At the HLE17 level, AuCNS in R3m shows a reciprocal of the direction-averaged inverse hole effective mass of 0.758 mₑ.